At the r2SCAN+rVV10 level, Ba2ZnAsP in Pmmn shows a 5p-projected electron count per Ba site in the occupied bands of 6.0, a Ba 5p-band center vs. VBM (occupied states) of -13.60 eV, a 3d-projected electron count per Zn site in the occupied bands of 10, a Zn 3d-band center vs. VBM (occupied states) of -7.61 eV, a 4s-projected electron count per As site in the occupied bands of 1.8 and an As 4s-band center vs. VBM (occupied states) of -9.83 eV.
According to r2SCAN+rVV10, C7H3OClF2 in P-1 has a 2p-projected electron count per C site in the occupied bands of 2.6, a C 2p-band center vs. VBM (occupied states) of -5.01 eV, a 1s-projected electron count per H site in the occupied bands of 0.7, a H 1s-band center vs. VBM (occupied states) of -5.47 eV, a 2p-projected electron count per O site in the occupied bands of 4.5 and an O 2p-band center vs. VBM (occupied states) of -3.85 eV.
According to r2SCAN, orthorhombic Ca3B2N4 in Immm, no. 71 has a 2p-projected electron count per B site in the occupied bands of 1.5, a B 2p-band center vs. VBM (occupied states) of -3.80 eV, a 2p-projected electron count per N site in the occupied bands of 4.4 and a N 2p-band center vs. VBM (occupied states) of -2.80 eV.
According to r2SCAN, La3Ga2Ge4 in C2/m has a 4p-projected electron count per Ga site in the occupied bands of 2.0, a DOS-weighted average of E − EF over occupied Ga 4p states of -3.42 eV, a 4s-projected electron count per Ge site in the occupied bands of 1.3, a DOS-weighted average of E − EF over occupied Ge 4s states of -9.17 eV, a 4p-projected electron count per Ge site in the occupied bands of 2.7 and a DOS-weighted average of E − EF over occupied Ge 4p states of -3.44 eV.
According to r2SCAN+rVV10, tetragonal La5SbTe4 in I4/mmm, no. 139 has a 5d-projected electron count per La site in the occupied bands of 2.2, a 4f-projected electron count per La site in the occupied bands of 0.2, a DOS-weighted average of E − EF over occupied La 4f states of -1.95 eV, a 5s-projected electron count per Sb site in the occupied bands of 1.5, a DOS-weighted average of E − EF over occupied Sb 5s states of -9.30 eV and a 5p-projected electron count per Sb site in the occupied bands of 3.7.
At the r2SCAN level, monoclinic EuSr3N2Cl2 in Cm, no. 8 shows a 5d-projected electron count per Eu site in the occupied bands of 1.2, a Eu 5d-band center vs. VBM (occupied states) of -3.08 eV, a 4f-projected electron count per Eu site in the occupied bands of 6.9, a Eu 4f-band center vs. VBM (occupied states) of -0.12 eV, a 2p-projected electron count per N site in the occupied bands of 4.6 and a N 2p-band center vs. VBM (occupied states) of -2.42 eV.
At the r2SCAN+U level, trigonal Ta2CoRa3O9 in P-3m1, no. 164 shows a 3d-projected electron count per Co site in the occupied bands of 7.2, a Co 3d-band center vs. VBM (occupied states) of -2.59 eV, a 5d-projected electron count per Ta site in the occupied bands of 2.5, a Ta 5d-band center vs. VBM (occupied states) of -3.47 eV, a 2p-projected electron count per O site in the occupied bands of 5.1 and an O 2p-band center vs. VBM (occupied states) of -2.14 eV.
According to r2SCAN, BaLa2F8 in P4/mmm has a 2p-projected electron count per F site in the occupied bands of 5.6 and a F 2p-band center vs. VBM (occupied states) of -1.09 eV.
At the r2SCAN+rVV10 level, RbKNiH6 in P3m1 shows a 4p-projected electron count per Rb site in the occupied bands of 6.0, a Rb 4p-band center vs. VBM (occupied states) of -9.43 eV, a 3p-projected electron count per K site in the occupied bands of 6.0, a K 3p-band center vs. VBM (occupied states) of -12.28 eV, a 3d-projected electron count per Ni site in the occupied bands of 8.7 and a Ni 3d-band center vs. VBM (occupied states) of -0.92 eV.
At the r2SCAN level, GaSiF5 in Immm shows a 2p-projected electron count per F site in the occupied bands of 5.6 and a F 2p-band center vs. VBM (occupied states) of -4.22 eV.
At the r2SCAN level, trigonal Y2LaP3 in P-3m1, no. 164 shows a 5d-projected electron count per La site in the occupied bands of 2.0, a 4f-projected electron count per La site in the occupied bands of 0.2, a DOS-weighted average of E − EF over occupied La 4f states of -1.41 eV, a 4d-projected electron count per Y site in the occupied bands of 1.9, a 3p-projected electron count per P site in the occupied bands of 4.0 and a DOS-weighted average of E − EF over occupied P 3p states of -1.92 eV.
At the r2SCAN level, tetragonal Sn3GaPd4Ca2 in P-4m2, no. 115 shows a 4d-projected electron count per Pd site in the occupied bands of 9.4, a DOS-weighted average of E − EF over occupied Pd 4d states of -3.39 eV, a 4s-projected electron count per Ga site in the occupied bands of 1.3, a DOS-weighted average of E − EF over occupied Ga 4s states of -6.28 eV, a 4p-projected electron count per Ga site in the occupied bands of 2.3 and a DOS-weighted average of E − EF over occupied Ga 4p states of -2.90 eV.